DFT results

| compound | symmetry | system | theory | remark | result |
|---|---|---|---|---|---|
| cubic Si3Sb4 | I-43d | - | PBEsol | - | calculated ε(lowest unoccupied) − ε(highest occupied) 0.000 eV |
| hexagonal Ge3Si | P-6m2 | substitutional In on the Si site (In_Si), substitution level 1/8 | r²SCAN | - | calculated ε(lowest unoccupied) − ε(highest occupied) 0.000 eV |
| trigonal In3Ga3P5As | P3m1 | - | PBEsol | - | calculated ε(lowest unoccupied) − ε(highest occupied) 0.072 eV |
| tetragonal SnSi3 | P-4m2 | - | PBEsol | - | calculated ε(lowest unoccupied) − ε(highest occupied) 0.098 eV |
| trigonal In3P2Sb | P3m1 | substitutional Ge on the Sb site (Ge_Sb), +2% (0001) biaxial strain ({111} of the parent cubic lattice), 1 out of 4 replaced | PBEsol | doubtful: the moment doesn't fit the electron count, so bands are partly filled on this k-mesh | calculated ε(lowest unoccupied) − ε(highest occupied) 0.000 eV |
| InN (indium mononitride) | - | substitutional Zr on the In site (Zr_In), substitution level 1/18 | revPBE | - | calculated ε(lowest unoccupied) − ε(highest occupied) 0.000 eV |
| trigonal Cd3SeTe2 | P3m1 | neutral Cd-on-Se antisite (Cd_Se), cell size N_atoms = 24 | PBE0@PBE | doubtful: the step to a band edge, which was taken from another method's bands, may not hold here | calculated ε(lowest unoccupied) − ε(highest occupied) 0.349 eV |
| trigonal GeBiSb3Te7 | P3m1 | - | PBE | - | calculated ε(lowest unoccupied) − ε(highest occupied) 0.178 eV |
| hexagonal KZnAs | P63/mmc | neutral As-on-Zn antisite (As_Zn), cell size N_atoms = 24 | HSE06 | doubtful: the moment doesn't fit the electron count, so bands are partly filled on this k-mesh | calculated ε(lowest unoccupied) − ε(highest occupied) 0.000 eV; net magnetic moment of the simulation cell (spin only) 0.502 μ_B; maximum local spin moment 0.060 μ_B |
| W2Mo2S5Se3 | P3m1 | Sb substituting for W (site 1 of 2), 1 in 6 | LDA | - | calculated ε(lowest unoccupied) − ε(highest occupied) 0.000 eV |
| monoclinic MnMoO4 (manganese(II) molybdate) | P2/c | - | PBE | not the ground state; doubtful: the moment doesn't fit the electron count, so bands are partly filled on this k-mesh | calculated ε(lowest unoccupied) − ε(highest occupied) 0.000 eV |
| tetragonal MoWO6 | P4mm | biaxially strained by +1.5% in the (001) plane | LDA | - | calculated ε(lowest unoccupied) − ε(highest occupied) 0.127 eV |
| hexagonal W3MoS8 | P-6m2 | substitutional Ta on the W site (Ta_W) (site 1 of 2), 16.7% Ta-doped | HSE06 | doubtful: the moment doesn't fit the electron count, so bands are partly filled on this k-mesh | calculated ε(lowest unoccupied) − ε(highest occupied) 0.000 eV; net magnetic moment of the simulation cell (spin only) 0.873 μ_B; maximum local spin moment 0.523 μ_B |
| trigonal Si3Ge2Sn | P3m1 | substitutional Pb on the Sn site (Pb_Sn) (next to 3 Ge and 1 Si), 25% Pb-doped | r²SCAN | - | calculated ε(lowest unoccupied) − ε(highest occupied) 0.000 eV |
| rhombohedral Al2NP | R3m | substitutional Ga on the Al site (Ga_Al) (4-fold site), substitution level 1/14 | PBE | - | calculated ε(lowest unoccupied) − ε(highest occupied) 0.000 eV |
| HfSSe | P-3m1 | Ge substituting for Hf (next to 6 S), 1 in 8 | PBE+D3(BJ) | - | calculated ε(lowest unoccupied) − ε(highest occupied) 0.000 eV |
| orthorhombic RuAl2 | Fddd | substitutional Re on the Ru site (Re_Ru), substitution level 1/8 | PBE | - | calculated ε(lowest unoccupied) − ε(highest occupied) 0.000 eV |
| tetragonal Ga2PSb | P-4m2 | biaxially strained by +1% in the (001) plane | PBEsol | - | calculated ε(lowest unoccupied) − ε(highest occupied) 0.078 eV |
| monoclinic LiCuAl10O16 | P2/m | - | r2SCANh | - | calculated ε(lowest unoccupied) − ε(highest occupied) 2.122 eV |
| trigonal Al4B4Sb5As3 | P3m1 | - | LDA | - | calculated ε(lowest unoccupied) − ε(highest occupied) 0.000 eV |
| BaSrTi2O6 | R3m | Fe substituting for Ti (site 2 of 2), 1 in 8 | HSE06 | - | calculated ε(lowest unoccupied) − ε(highest occupied) 0.000 eV; net magnetic moment of the simulation cell (spin only) 4 μ_B; maximum local spin moment 3.561 μ_B |
| 4H-germanium | - | - | HSEsol | - | calculated ε(lowest unoccupied) − ε(highest occupied) 0.113 eV |
| SnGe3 | P63mc | - | PBE+D3(BJ) | - | calculated ε(lowest unoccupied) − ε(highest occupied) 0.000 eV |
| WS2 (tungsten(IV) sulfide) | - | neutral vacant W site (Va_W) in a sheet, +1.2% in-plane biaxial strain, 36-atom supercell | HSEsol | - | calculated ε(lowest unoccupied) − ε(highest occupied) 0.748 eV |